Formula; System; Functional; Remark; ΔBE(Ga 2p) relative to the Ga mean in the defect-free film [eV]
amorphous InGaZnO4; "Ga atom (neighbours O at 1.85, 1.87, 1.89 and 1.95 Å; nearest metal Zn at 3.12 Å; 3.78 Å from the defect) at an O vacancy (charge +2; the missing O was bonded to 3 In and 1 Ga; nearest metals In at 2.2 Å, Ga at 2.2 Å, In at 2.4 Å, In at 2.9 Å and Zn at 3.5 Å)"; LAK ΔSCF on r2SCAN geometries; "not checked against measurements; a learned potential made the glass; without the cell's charged background, about 0.2 eV higher per unit of positive charge"; 0.90